{"compound": "gaseous Sn(NEtMe)2⁺", "system": "doublet, cation of: bis(ethylmethylamido)tin", "method": "ωB97X-D3(BJ)", "shortest Sn–N bond length (central atom to ligand) [Å]": 1.983, "center-to-ligand d_max(Sn–N) [Å]": 2.279, "∠N–Sn–N [°]": 91}